HSE gives substitutional Ti on the Hf site paired with an O vacancy in zircon-type HfSiO4 (charge +1, spin 1/2, about Cs symmetry, nucleus: O with 1 Si at 1.62 Å, 1 Ti at 2.02 Å and 1 Hf at 2.20 Å, 2.02 Å from the atom with the most spin) (remark: the sign means little, as η is near 1) a quadrupole coupling eQVzz/h of ¹⁷O of -2.66 MHz and a field-gradient asymmetry η of 0.95.

RPBE on rescaled r²SCAN geometries predicts that Ar trapped at a vacancy of Ti in Ti5Si3 in P63/mcm (the lowest of the inequivalent Ti sites, Ar next to 5 Ti and 3 Si, including the vacancy's formation, Ar taken from Ar gas, removed Ti referred to the pure element) (remark: not checked against measurements) has a solution energy (without zero-point energy) of 7.06 eV and a solution energy (with zero-point energy from r2SCAN) of 7.09 eV.

one-shot HSE06 on r²SCAN+rVV10 orbitals and geometries gives an isolated slab with 5 metal-atom layers built from bulk non-polar Pbcn ZrO2 in the (111) orientation (reference cell for hkl: 5.0 × 5.6 × 5.2 Å, O → NH substitutions per face: 2 per 48 Å²) (remark: not checked against measurements; the Pbcn crystal isn't quite a minimum; the bare film is only metastable; it may have no barrier to the lower form; only metastable) an energy change from the bare film (per O replaced by NH, taking up NH3 and giving off H2O, negative if favorable) of 1.183 eV.

HSE predicts that substitutional C on the O site paired with an O vacancy in m-HfO2 (O sites: CN = 3 to Hf, d_avg = 2.08 Å, and CN = 3 to Hf, d_avg = 2.08 Å, M = 1 μB (q = +3), 0 μB (q = +2), metastable at q = +2) (remark: it has rearranged away from the named sites; one charge is never the lowest (negative U); the host also self-traps holes; such energies were too low in their lab check) has a vertical emission energy if radiative (hole capture at charge +2) of 1.58 eV and a vertical photoionization energy (hole release from charge +3) of 3.96 eV.